Crystal & Functional & Remark & Segregation energy relative to the most stable site in bulk Ru (negative = favourable) [eV] \\
\hline
Al diffusion along the Σ7 (21-30)[0001] symmetric tilt grain boundary in hcp Ru & r2SCAN & this method missed its lab check & -0.75 \\